| formula | symmetry | method | result |
|---|---|---|---|
| monoclinic Ce2GdRu2 | C2/c | r2SCAN | quadrupole coupling size (Ru) 167 MHz; highest NQR line (Ru) 46.3 MHz |
| CaNiSn2 | P21/m | r2SCAN | quadrupole coupling size (Ni) 8.21 MHz; highest NQR line (Ni) 4.23 MHz |
| tetragonal BaCa2LaCo | P4/mmm | r2SCAN | quadrupole coupling size (Ca) 4.93 MHz; highest NQR line (Ca) 1.05 MHz; field gradient Vzz (La) -0.26 ×10²¹ V/m²; field gradient's asymmetry (La) 0.00; quadrupole coupling size (La) 1.30 MHz; highest NQR line (La) 0.278 MHz |
| orthorhombic MnPdAs | Pnma | r2SCAN | quadrupole coupling size (As) 22.3 MHz; highest NQR line (As) 11.4 MHz |
| LaMnCuGe2 | I-4m2 | r2SCAN | quadrupole coupling size (Mn) 14.3 MHz; highest NQR line (Mn) 4.30 MHz; field gradient Vzz (Cu) 0.03 ×10²¹ V/m²; field gradient Vzz (Ge) 9.61 ×10²¹ V/m²; field gradient's asymmetry (Ge) 0.77; quadrupole coupling size (Ge) 45.5 MHz |
| ZnO | Pbca | r2SCAN | quadrupole coupling size (O) 0.931 MHz; highest NQR line (O) 0.276 MHz |
| monoclinic NaAsP2O8 | C2/m | r2SCAN | quadrupole coupling size (As) 21.3 MHz; highest NQR line (As) 10.7 MHz; field gradient Vzz (P) -5.93 ×10²¹ V/m²; field gradient's asymmetry (P) 0.15 |
| tetragonal RhGaAl4 | I41/amd | r2SCAN | quadrupole coupling size (Al) 7.46 MHz; highest NQR line (Al) 2.04 MHz |